Relaxed structures from a DFT study of these cases:
- an O vacancy with added N near the interface of SiO2 on Si(001) (model 3)
- an O vacancy near the interface of SiO2 on Si(001) (model 3)

They can include metastable forms and reference structures, such as a clean host or a free molecule. Learned potentials proposed many of the starting structures, and made any amorphous part.

A periodic cell (H6NO68Si133, charge +1), relaxed in r2SCAN:
208
Lattice="10.8886 0 0 0 10.8886 0 0.5359 0.1607 30.0152" pbc="T T T"
O 8.331 2.7 0.247
O 2.826 8.181 0.17
Si 1.673 7.093 0.626
Si 3.942 9.304 0.643
Si 1.296 1.239 0.716
Si 4.379 4.095 0.661
Si 9.141 9.075 0.742
Si 7.256 1.562 0.773
Si 9.455 3.753 0.843
Si 7.455 7.358 0.764
Si 2.811 5.397 1.869
Si 5.585 8.188 1.942
Si 2.844 0.018 1.984
Si 8.332 5.501 1.959
Si 0.092 8.195 1.971
Si 5.676 2.755 2.058
Si 8.3 10.828 2.083
Si 0.056 2.583 2.175
Si 4.236 1.369 3.334
Si 1.485 4.063 3.323
Si 4.224 6.746 3.26
Si 1.458 9.551 3.346
Si 6.987 4.15 3.389
Si 9.717 6.773 3.371
Si 6.845 9.551 3.399
Si 9.631 1.24 3.51
Si 2.853 8.132 4.627
Si 2.857 2.72 4.686
Si 8.293 2.717 4.742
Si 0.158 5.411 4.729
Si 5.558 5.45 4.709
Si 8.28 8.151 4.676
Si 0.142 10.826 4.809
Si 5.537 10.907 4.76
Si 4.176 9.492 6.048
Si 1.499 1.357 6.075
Si 6.918 1.374 6.097
Si 4.209 4.077 6.062
Si 9.675 4.054 6.083
Si 1.518 6.793 6.052
Si 6.925 6.807 6.056
Si 9.628 9.475 6.097
Si 0.133 2.695 7.445
Si 5.558 2.727 7.434
Si 2.859 5.436 7.43
Si 8.284 5.425 7.395
Si 11.013 8.123 7.416
Si 5.559 8.158 7.419
Si 2.832 10.857 7.41
Si 8.284 10.878 7.435
Si 4.191 1.34 8.745
Si 9.647 1.341 8.809
Si 1.499 4.059 8.781
Si 6.933 4.085 8.78
Si 4.216 6.795 8.803
Si 9.648 6.764 8.757
Si 1.467 9.504 8.772
Si 6.911 9.522 8.784
Si 2.86 2.685 10.125
Si 8.276 2.724 10.149
Si 10.999 5.404 10.107
Si 8.286 8.13 10.1
Si 2.832 8.164 10.142
Si 5.532 10.896 10.112
Si 5.583 5.426 10.156
Si 11.017 10.857 10.15
Si 1.51 1.33 11.495
Si 6.855 1.379 11.474
Si 4.231 4.027 11.493
Si 9.663 4.072 11.504
Si 1.469 6.753 11.453
Si 6.945 6.8 11.506
Si 9.639 9.47 11.467
Si 4.177 9.567 11.494
Si 8.22 10.861 12.72
Si 11.041 2.691 12.818
Si 2.833 5.376 12.782
Si 10.99 8.077 12.82
Si 5.55 8.199 12.795
Si 5.536 2.695 12.949
Si 8.31 5.436 12.874
Si 2.847 10.903 12.93
Si 9.594 1.296 14.023
Si 4.187 6.789 14.07
Si 1.53 4.025 14.197
Si 6.962 4.08 14.243
Si 1.456 9.435 14.151
Si 6.898 9.568 14.165
Si 9.666 6.775 14.274
Si 4.155 1.372 14.407
Si 10.87 10.755 15.364
Si 8.387 2.673 15.479
Si 5.662 5.615 15.459
Si 2.82 8.085 15.514
Si 8.289 8.242 15.519
Si 11.082 5.378 15.552
Si 5.627 10.934 15.698
Si 2.987 2.953 15.76
O 1.013 0.887 16.131
Si 4.756 8.923 16.513
Si 6.533 7.356 16.712
Si 10.063 3.676 16.775
Si 7.302 1.214 16.939
Si 4.162 4.606 16.852
Si 1.737 6.52 16.911
Si 9.375 9.79 16.872
Si 0.758 2.025 17.26
O 2.278 2.615 17.259
O 2.996 5.615 17.456
O 8.337 10.935 17.45
O 4.958 4 18.132
H 9.592 4.097 18.11
O 6.816 2.108 18.218
O 0.944 7.117 18.206
H 4.38 8.556 18.181
O 10.025 9.064 18.18
N 6.651 7.229 18.493
O 11.114 1.254 18.575
O 7.434 4.664 18.848
Si 6.294 3.497 18.875
O 9.303 6.61 18.874
Si 10.51 7.71 18.924
Si 7.794 6.183 19.306
Si 5.527 8.242 19.277
O 5.963 9.802 19.533
Si 10.898 1.292 20.174
O 5.878 3.208 20.396
O 10.936 8.139 20.424
O 9.319 1.298 20.595
O 0.72 2.647 20.663
O 0.632 10.79 20.748
O 4.626 0.897 20.814
O 7.706 6.327 20.908
O 3.29 3.106 21.003
Si 5.626 10.54 20.963
Si 4.731 2.46 21.257
O 1.607 5.05 21.429
Si 4.689 7.818 21.434
Si 10.832 9.454 21.372
O 7.005 0.227 21.532
O 3.159 7.301 21.517
Si 1.803 3.424 21.571
O 9.249 9.763 21.587
Si 8.595 0.354 21.709
O 4.917 9.38 21.879
O 5.619 6.843 22.32
Si 2.389 6.125 22.355
Si 7.092 6.163 22.401
O 5.222 2.597 22.788
O 7.015 4.602 22.811
O 0.654 9.174 22.777
O 1.551 2.869 23.06
O 3.516 5.271 23.142
O 8.849 0.968 23.17
O 1.427 6.788 23.454
O 7.946 7.006 23.467
Si 6.208 3.503 23.702
H 1.964 3.285 23.826
Si 0.747 8.145 24.013
O 7.194 2.518 24.507
Si 8.107 1.181 24.587
O 10.192 7.755 24.571
Si 3.906 5.114 24.7
O 5.312 4.332 24.759
Si 8.716 7.229 24.875
O 7.207 10.754 24.933
O 1.596 8.827 25.181
O 2.7 4.205 25.3
O 4.025 6.559 25.39
O 8.759 5.788 25.619
O 9.283 1.407 25.663
O 5.477 8.779 25.728
O 8.012 8.361 25.794
Si 6.903 9.531 25.967
H 2.986 10.722 26.086
O 0.74 2.673 26.18
Si 4.561 7.648 26.466
Si 2.25 9.521 26.489
Si 2.013 3.562 26.621
Si 10.163 2.219 26.737
O 9.375 3.593 27.097
Si 8.978 5.166 27.099
O 3.288 8.416 27.108
O 3.111 2.623 27.334
O 6.913 10.185 27.448
O 5.28 4.151 27.461
O 1.097 9.941 27.548
O 1.616 4.79 27.58
O 5.42 6.825 27.574
O 5.355 1.445 27.758
O 10.17 6.031 27.8
O 7.598 5.328 27.908
O 10.404 1.19 27.968
Si 4.55 2.817 28.038
Si 6.015 5.432 28.153
Si 6.136 0.235 28.511
Si 0.597 5.516 28.599
Si 11.046 10.725 28.606
O 9.921 9.701 29.178
O 1.409 6.715 29.307
H 7.695 7.296 29.346
O 5.088 10.192 29.321
O 7.21 0.931 29.487
O 4.378 3.103 29.625
H 2.32 2.312 29.695
O 10.971 4.413 29.652
O 5.741 5.35 29.753
O 0.983 0.237 29.936

A periodic cell (H6NO68Si133, charge +1), relaxed in r2SCAN:
208
Lattice="10.8886 0 0 0 10.8886 0 0.5359 0.1607 30.0152" pbc="T T T"
O 8.328 2.719 0.246
O 2.823 8.198 0.156
Si 1.667 7.114 0.616
Si 3.939 9.32 0.634
Si 1.299 1.264 0.716
Si 4.38 4.115 0.651
Si 9.141 9.097 0.74
Si 7.253 1.583 0.773
Si 9.451 3.778 0.835
Si 7.457 7.377 0.764
Si 2.811 5.417 1.859
Si 5.585 8.207 1.938
Si 2.845 0.034 1.981
Si 8.333 5.52 1.962
Si 0.093 8.214 1.97
Si 5.674 2.776 2.055
Si 8.3 10.848 2.082
Si 0.059 2.61 2.167
Si 4.241 1.383 3.332
Si 1.491 4.081 3.321
Si 4.226 6.761 3.255
Si 1.464 9.566 3.346
Si 6.991 4.165 3.389
Si 9.723 6.788 3.372
Si 6.85 9.565 3.398
Si 9.638 1.26 3.503
Si 2.859 8.145 4.628
Si 2.862 2.734 4.686
Si 8.299 2.731 4.741
Si 0.165 5.425 4.731
Si 5.561 5.465 4.707
Si 8.286 8.164 4.677
Si 5.544 0.032 4.761
Si 0.147 10.843 4.806
Si 1.508 1.367 6.076
Si 6.928 1.385 6.098
Si 4.218 4.088 6.062
Si 9.684 4.064 6.085
Si 1.527 6.804 6.055
Si 6.932 6.816 6.058
Si 4.187 9.501 6.051
Si 9.638 9.489 6.096
Si 0.143 2.704 7.449
Si 5.569 2.738 7.436
Si 2.87 5.445 7.433
Si 8.293 5.433 7.397
Si 0.135 8.135 7.418
Si 5.57 8.164 7.425
Si 2.844 10.866 7.411
Si 8.296 10.888 7.438
Si 4.205 1.348 8.746
Si 9.662 1.346 8.816
Si 1.512 4.065 8.785
Si 6.949 4.088 8.787
Si 4.229 6.798 8.811
Si 9.657 6.772 8.757
Si 1.485 9.509 8.775
Si 6.927 9.527 8.788
Si 2.875 2.688 10.131
Si 11.01 5.413 10.105
Si 8.303 8.136 10.109
Si 5.545 10.901 10.112
Si 8.291 2.725 10.161
Si 5.598 5.427 10.165
Si 2.847 8.168 10.151
Si 11.036 10.859 10.154
Si 1.531 1.33 11.503
Si 6.875 1.368 11.483
Si 4.248 4.022 11.503
Si 9.686 4.078 11.508
Si 1.48 6.752 11.458
Si 6.957 6.806 11.512
Si 9.668 9.469 11.475
Si 4.197 9.573 11.501
Si 8.245 10.847 12.729
Si 11.069 2.699 12.824
Si 2.851 5.38 12.784
Si 11.017 8.08 12.839
Si 5.57 8.209 12.807
Si 8.329 5.442 12.874
Si 2.865 10.902 12.945
Si 5.548 2.676 12.959
Si 9.613 1.305 14.015
Si 4.171 6.819 14.066
Si 1.569 4.018 14.212
Si 6.983 4.07 14.226
Si 1.491 9.428 14.181
Si 6.923 9.568 14.183
Si 9.687 6.768 14.286
Si 4.189 1.342 14.439
Si 5.65 5.604 15.4
Si 10.891 10.769 15.353
Si 8.396 2.667 15.479
Si 11.108 5.368 15.554
Si 2.867 8.1 15.57
Si 8.322 8.239 15.552
Si 5.638 10.862 15.726
Si 3.015 2.924 15.795
O 1.028 0.899 16.131
Si 6.483 7.372 16.614
Si 10.076 3.673 16.773
Si 4.18 4.613 16.843
Si 4.704 8.949 16.786
Si 7.29 1.199 16.915
Si 1.75 6.527 16.906
Si 9.402 9.82 16.878
Si 0.766 2.022 17.272
O 2.291 2.605 17.293
O 3.013 5.615 17.456
O 8.355 10.955 17.456
H 9.61 4.109 18.106
O 6.791 2.119 18.183
O 5.052 4.167 18.161
O 0.94 7.098 18.21
O 10.089 9.12 18.186
H 5.798 6.241 18.538
N 6.48 7.016 18.529
O 11.111 1.236 18.575
O 9.259 6.709 18.814
Si 6.318 3.483 18.898
Si 10.532 7.747 18.913
O 7.499 4.621 18.965
Si 5.281 8.402 19.029
Si 7.862 6.147 19.377
O 6.08 9.746 19.547
Si 10.883 1.25 20.172
O 5.848 3.149 20.388
O 10.936 8.121 20.431
O 9.302 1.225 20.587
O 0.679 2.605 20.688
O 0.646 10.761 20.747
O 4.667 0.817 20.805
O 3.265 3 20.987
O 7.873 6.331 20.97
Si 5.67 10.459 20.971
Si 4.716 2.379 21.25
Si 4.556 7.797 21.217
O 1.605 4.983 21.41
Si 10.869 9.428 21.396
O 3.04 7.289 21.461
O 7.021 0.14 21.607
Si 1.793 3.361 21.573
Si 8.612 0.306 21.744
O 9.294 9.727 21.662
O 4.902 9.287 21.819
O 5.536 6.708 21.904
Si 2.348 6.09 22.327
Si 6.989 6.136 22.329
O 6.942 4.573 22.731
O 5.194 2.541 22.783
O 0.743 9.141 22.778
O 1.561 2.829 23.073
O 3.515 5.288 23.113
O 8.872 0.978 23.178
O 1.365 6.706 23.439
O 7.569 7.008 23.546
Si 6.175 3.482 23.669
H 1.965 3.265 23.832
Si 0.633 8.048 23.965
O 9.985 7.687 24.217
O 7.195 2.534 24.476
Si 8.109 1.201 24.584
O 5.287 4.316 24.728
Si 3.896 5.126 24.674
Si 8.574 7.225 24.805
O 7.205 10.778 24.931
O 2.682 4.239 25.288
O 4.05 6.579 25.343
O 1.296 8.61 25.305
O 8.729 5.808 25.58
O 9.274 1.435 25.668
O 5.479 8.805 25.733
O 8.024 8.392 25.786
H 2.788 10.594 25.792
Si 6.905 9.556 25.968
O 0.728 2.709 26.183
Si 4.545 7.67 26.439
Si 2.123 9.449 26.421
Si 2.008 3.594 26.615
Si 10.151 2.254 26.74
O 3.245 8.429 27.035
O 9.353 3.627 27.081
Si 8.962 5.202 27.068
O 3.112 2.652 27.316
O 5.285 4.172 27.445
O 6.92 10.21 27.448
O 1.619 4.82 27.579
O 5.378 6.848 27.567
O 1.103 9.99 27.554
O 5.35 1.462 27.747
O 10.168 6.06 27.754
O 7.586 5.386 27.88
O 10.394 1.226 27.972
Si 4.551 2.839 28.024
Si 6.002 5.462 28.139
Si 6.134 0.257 28.508
Si 0.583 5.548 28.58
Si 11.039 10.761 28.61
O 9.918 9.728 29.176
O 1.389 6.745 29.299
H 7.702 7.311 29.346
O 5.086 10.208 29.311
O 7.201 0.958 29.485
O 4.382 3.125 29.61
O 10.943 4.447 29.628
H 2.328 2.331 29.692
O 5.741 5.371 29.74
O 0.972 0.27 29.941

A periodic cell (H6NO68Si133, net moment 1 μB), relaxed in r2SCAN:
208
Lattice="10.8886 0 0 0 10.8886 0 0.5359 0.1607 30.0152" pbc="T T T"
O 8.333 2.699 0.228
O 2.829 8.178 0.155
Si 1.68 7.086 0.615
Si 3.942 9.304 0.629
Si 1.299 1.24 0.712
Si 4.4 4.086 0.67
Si 7.463 7.352 0.745
Si 9.152 9.068 0.73
Si 7.261 1.558 0.758
Si 9.46 3.741 0.84
Si 2.819 5.392 1.854
Si 8.341 5.498 1.944
Si 5.591 8.187 1.92
Si 2.848 0.017 1.974
Si 0.102 8.19 1.959
Si 5.694 2.75 2.06
Si 8.309 10.825 2.064
Si 0.052 2.569 2.174
Si 4.229 6.746 3.242
Si 4.242 1.369 3.322
Si 1.488 4.059 3.305
Si 1.464 9.551 3.335
Si 7.001 4.152 3.382
Si 9.724 6.772 3.355
Si 6.851 9.551 3.377
Si 9.628 1.233 3.506
Si 2.861 8.133 4.612
Si 2.863 2.724 4.67
Si 8.3 2.719 4.735
Si 0.167 5.411 4.71
Si 5.565 5.454 4.692
Si 8.287 8.155 4.655
Si 5.547 10.909 4.74
Si 0.148 10.825 4.797
Si 4.213 4.083 6.044
Si 1.523 6.796 6.034
Si 6.931 6.815 6.035
Si 4.188 9.496 6.025
Si 1.506 1.363 6.056
Si 6.921 1.379 6.082
Si 9.685 4.06 6.067
Si 9.632 9.478 6.082
Si 0.144 2.704 7.426
Si 5.563 2.735 7.416
Si 2.865 5.444 7.412
Si 8.293 5.435 7.37
Si 11.019 8.127 7.397
Si 5.569 8.167 7.398
Si 2.847 10.865 7.381
Si 8.29 10.885 7.417
Si 4.197 1.349 8.724
Si 9.649 6.772 8.737
Si 1.485 9.513 8.737
Si 9.655 1.353 8.785
Si 1.504 4.07 8.764
Si 6.94 4.101 8.752
Si 4.222 6.809 8.779
Si 6.917 9.532 8.766
Si 2.869 2.697 10.103
Si 8.282 2.743 10.118
Si 5.592 5.446 10.128
Si 11.002 5.419 10.088
Si 8.293 8.143 10.081
Si 2.841 8.179 10.117
Si 5.535 10.906 10.092
Si 11.04 10.869 10.107
Si 6.866 1.399 11.436
Si 1.475 6.77 11.427
Si 9.673 9.486 11.418
Si 1.516 1.343 11.468
Si 4.238 4.049 11.459
Si 9.662 4.089 11.484
Si 6.938 6.824 11.486
Si 4.179 9.579 11.479
Si 8.256 10.877 12.646
Si 11.048 2.706 12.788
Si 2.847 5.402 12.751
Si 8.303 5.459 12.849
Si 11.007 8.103 12.796
Si 5.55 8.22 12.791
Si 5.54 2.719 12.907
Si 2.844 10.918 12.911
Si 9.597 1.312 13.982
Si 4.159 6.822 14.065
Si 6.935 9.626 14.087
Si 1.535 4.047 14.158
Si 6.947 4.106 14.215
Si 9.663 6.806 14.237
Si 1.463 9.45 14.153
Si 4.169 1.401 14.361
Si 10.851 10.771 15.346
Si 8.388 2.696 15.43
Si 5.64 5.639 15.434
Si 11.085 5.404 15.504
Si 2.848 8.136 15.535
Si 8.276 8.277 15.461
Si 5.664 10.951 15.587
Si 2.986 2.974 15.729
O 0.972 0.915 16.125
Si 6.491 7.418 16.627
Si 4.734 9.056 16.574
Si 10.047 3.715 16.736
Si 4.135 4.637 16.836
Si 9.337 9.813 16.844
Si 7.275 1.252 16.877
Si 1.711 6.565 16.879
Si 0.741 2.059 17.249
O 2.265 2.636 17.223
O 2.944 5.622 17.423
O 8.309 10.973 17.414
H 9.525 4.17 18.044
O 6.807 2.18 18.146
O 4.897 4.023 18.135
O 0.843 7.09 18.162
O 9.975 9.087 18.162
N 6.592 7.329 18.403
O 11.134 1.3 18.589
Si 5.267 8.447 18.755
Si 6.251 3.531 18.855
O 7.341 4.742 18.883
O 9.206 6.667 18.949
Si 10.444 7.725 18.905
Si 7.65 6.297 19.296
O 5.826 9.774 19.56
Si 10.894 1.302 20.183
O 5.846 3.147 20.364
H 5.091 7.391 20.367
O 10.943 8.159 20.386
O 9.31 1.284 20.582
O 0.692 2.657 20.714
O 0.631 10.803 20.77
O 4.584 0.854 20.933
O 7.485 6.433 20.91
O 3.276 3.092 21.04
Si 5.588 10.483 20.988
Si 4.72 2.435 21.274
Si 10.837 9.446 21.36
O 6.996 0.184 21.493
O 1.604 5.056 21.487
Si 1.794 3.422 21.607
O 9.257 9.75 21.593
Si 8.578 0.33 21.681
O 3.142 7.353 21.823
Si 4.709 7.749 21.755
O 4.96 9.335 21.968
Si 2.338 6.1 22.482
Si 7.116 6.195 22.464
O 5.654 6.873 22.736
O 5.238 2.64 22.794
O 7.077 4.614 22.824
O 0.655 9.113 22.761
O 8.821 0.952 23.148
O 1.54 2.867 23.099
O 3.473 5.212 23.217
O 8.151 6.984 23.415
O 1.322 6.711 23.573
Si 6.244 3.523 23.699
H 2.016 3.24 23.85
Si 0.757 8.155 24.048
O 7.204 2.515 24.512
Si 8.098 1.166 24.569
O 10.223 7.891 24.731
O 5.372 4.361 24.775
Si 3.933 5.079 24.753
Si 8.767 7.249 24.886
O 7.19 10.743 24.925
O 1.697 8.877 25.126
O 2.772 4.118 25.359
O 3.992 6.527 25.446
O 9.282 1.384 25.643
O 8.817 5.801 25.618
O 5.428 8.786 25.738
O 7.94 8.322 25.773
Si 6.869 9.52 25.952
O 0.743 2.639 26.182
H 3.038 10.741 26.151
Si 4.537 7.642 26.489
Si 2.274 9.537 26.486
Si 2.01 3.523 26.65
Si 10.154 2.201 26.72
O 9.379 3.583 27.076
Si 8.978 5.154 27.092
O 3.268 8.411 27.137
O 3.07 2.585 27.422
O 6.902 10.177 27.435
O 5.215 4.16 27.467
O 1.074 9.945 27.499
O 1.585 4.783 27.555
O 5.414 6.834 27.594
O 5.36 1.45 27.74
O 10.14 6.014 27.846
O 7.57 5.296 27.855
O 10.379 1.182 27.961
Si 4.536 2.803 28.058
Si 5.996 5.424 28.145
Si 6.134 0.234 28.496
Si 0.592 5.502 28.603
Si 11.049 10.724 28.583
O 9.937 9.694 29.167
O 1.414 6.701 29.297
H 7.708 7.284 29.326
O 5.078 10.2 29.305
O 7.209 0.93 29.471
O 4.416 3.071 29.65
H 2.327 2.348 29.728
O 10.998 4.388 29.659
O 5.759 5.333 29.749
O 1.016 0.244 29.889

A periodic cell (H6NO68Si133, net moment 1 μB), relaxed in r2SCAN:
208
Lattice="10.8886 0 0 0 10.8886 0 0.5359 0.1607 30.0152" pbc="T T T"
O 8.328 2.709 0.241
O 2.844 8.193 0.171
Si 4.381 4.052 0.608
Si 1.706 7.095 0.637
Si 3.968 9.309 0.64
Si 1.3 1.236 0.677
Si 9.169 9.058 0.727
Si 7.268 1.552 0.756
Si 7.451 7.369 0.762
Si 9.441 3.756 0.875
Si 2.828 5.38 1.847
Si 2.845 0.031 1.964
Si 5.661 2.733 2.033
Si 8.306 5.509 1.965
Si 0.101 8.185 1.974
Si 5.586 8.194 1.955
Si 8.311 10.823 2.062
Si 0.045 2.559 2.166
Si 4.213 1.385 3.33
Si 1.464 4.071 3.3
Si 4.205 6.755 3.258
Si 1.442 9.576 3.334
Si 6.942 4.161 3.374
Si 9.693 6.789 3.37
Si 6.836 9.576 3.393
Si 9.604 1.249 3.513
Si 2.824 8.154 4.62
Si 2.829 2.745 4.678
Si 8.256 2.74 4.731
Si 0.133 5.424 4.716
Si 5.528 5.468 4.713
Si 8.26 8.178 4.674
Si 5.513 0.041 4.754
Si 0.118 10.844 4.808
Si 1.471 6.826 6.044
Si 6.889 6.846 6.05
Si 4.136 9.529 6.043
Si 1.459 1.396 6.069
Si 6.872 1.413 6.095
Si 4.161 4.113 6.063
Si 9.63 4.09 6.074
Si 9.589 9.511 6.099
Si 10.974 2.738 7.438
Si 5.506 2.768 7.436
Si 2.807 5.479 7.429
Si 8.241 5.469 7.392
Si 5.518 8.2 7.412
Si 10.965 8.158 7.417
Si 2.787 10.905 7.408
Si 8.236 10.921 7.432
Si 4.123 1.404 8.756
Si 9.587 1.399 8.802
Si 1.43 4.116 8.784
Si 6.87 4.145 8.773
Si 9.582 6.821 8.766
Si 4.161 6.851 8.792
Si 1.408 9.558 8.765
Si 6.845 9.585 8.785
Si 5.461 0.074 10.122
Si 2.787 2.757 10.142
Si 8.209 2.788 10.138
Si 10.933 5.469 10.117
Si 2.786 8.232 10.127
Si 8.207 8.194 10.106
Si 10.945 10.912 10.141
Si 5.512 5.486 10.155
Si 1.421 6.834 11.434
Si 1.425 1.391 11.494
Si 6.774 1.472 11.47
Si 4.144 4.121 11.516
Si 9.571 4.146 11.505
Si 6.84 6.88 11.511
Si 4.096 9.642 11.509
Si 9.546 9.555 11.465
Si 8.101 10.936 12.722
Si 10.944 2.755 12.805
Si 2.769 5.5 12.821
Si 10.942 8.172 12.771
Si 5.447 8.273 12.827
Si 2.758 0.092 12.948
Si 8.202 5.52 12.87
Si 5.45 2.786 12.959
Si 9.461 1.394 14.01
Si 1.437 4.1 14.161
Si 4.057 6.948 14.172
Si 9.617 6.87 14.188
Si 1.351 9.514 14.167
Si 6.767 9.667 14.182
Si 6.823 4.215 14.27
Si 4.088 1.447 14.42
Si 10.777 10.887 15.342
Si 8.315 8.405 15.39
Si 8.236 2.765 15.468
Si 10.953 5.427 15.492
Si 5.548 5.779 15.539
Si 2.667 8.22 15.626
Si 2.903 3.069 15.732
Si 5.453 10.918 15.752
O 0.919 1.081 16.02
Si 6.901 7.243 16.696
Si 9.912 3.772 16.765
Si 7.123 1.299 16.906
Si 4.002 4.744 16.895
Si 1.504 6.594 16.909
Si 9.3 9.938 16.861
Si 4.061 9.446 17.067
Si 0.661 2.146 17.221
O 2.174 2.749 17.23
O 8.234 0.184 17.396
O 2.78 5.707 17.465
H 3.212 10.331 17.924
H 9.423 4.271 18.073
O 6.666 2.244 18.173
O 4.721 4.062 18.185
O 0.533 7.042 18.158
O 9.87 9.189 18.196
Si 5.783 8.409 18.38
O 11.085 1.279 18.506
Si 6.097 3.592 18.879
O 7.159 4.828 18.871
Si 10.222 7.794 18.947
O 8.837 6.926 19.044
O 6.151 9.874 19.097
Si 7.469 6.236 19.644
N 6.006 7.239 19.697
Si 10.895 1.289 20.108
O 5.743 3.235 20.407
O 10.835 8.177 20.403
O 9.323 1.298 20.535
O 4.706 0.781 20.614
O 0.727 2.631 20.612
Si 5.731 10.419 20.578
O 0.633 10.792 20.692
O 3.54 7.006 21.146
Si 5.086 7.537 21.149
O 3.256 2.814 21.247
O 7.88 5.876 21.167
O 7.033 0.113 21.308
Si 4.759 2.276 21.261
O 1.772 4.981 21.297
O 5.052 9.154 21.345
Si 10.833 9.481 21.365
Si 8.567 0.377 21.641
Si 1.779 3.367 21.584
O 9.282 9.818 21.683
Si 2.644 6.066 22.125
O 5.796 6.804 22.399
Si 7.179 5.99 22.61
O 5.391 2.316 22.755
O 0.686 9.201 22.758
O 8.676 1.1 23.073
O 1.289 2.998 23.075
O 3.637 5.188 23.065
O 6.956 4.497 23.174
O 1.73 6.897 23.162
O 8.055 6.914 23.588
Si 6.13 3.271 23.835
H 1.655 3.455 23.84
Si 0.915 8.082 23.892
O 10.425 7.509 24.495
Si 8.136 1.124 24.588
Si 3.874 5.025 24.645
O 7.095 2.352 24.744
O 5.035 3.93 24.819
Si 8.926 7.124 24.919
O 7.409 10.6 24.931
O 1.724 8.742 25.11
O 2.512 4.388 25.273
O 4.23 6.441 25.321
O 9.405 1.392 25.549
O 8.893 5.679 25.657
O 5.713 8.624 25.703
O 8.299 8.296 25.866
Si 7.113 9.407 25.989
H 3.068 10.649 26.066
O 0.818 2.638 26.201
Si 4.725 7.538 26.406
Si 2.362 9.418 26.434
Si 2.07 3.569 26.602
Si 10.239 2.144 26.7
O 3.442 8.327 27.01
O 3.286 2.657 27.129
O 9.446 3.491 27.147
Si 9.099 5.077 27.137
O 5.533 4.057 27.449
O 1.205 9.804 27.518
O 7.013 10.108 27.454
O 5.538 6.733 27.558
O 5.408 1.362 27.721
O 1.74 4.663 27.733
O 10.313 5.957 27.769
O 10.468 1.051 27.875
Si 4.669 2.779 27.951
O 7.758 5.311 27.993
Si 6.161 5.369 28.169
Si 6.206 0.173 28.486
Si 11.139 10.62 28.549
Si 0.691 5.472 28.647
O 10.004 9.627 29.156
O 1.471 6.714 29.305
H 7.67 7.332 29.346
O 5.152 10.147 29.309
O 7.257 0.911 29.459
O 4.39 3.095 29.524
H 2.31 2.342 29.673
O 10.991 4.443 29.729
O 5.803 5.302 29.753
O 1.07 0.201 29.861
